First-principles data

dhcp Al, neutral vacancy (site 1 of 2), supercell of 36 atoms / LAK / near-Fermi-level density of states (DOS, window half-width ≈ 0.4 eV): 0.374 states/eV per atom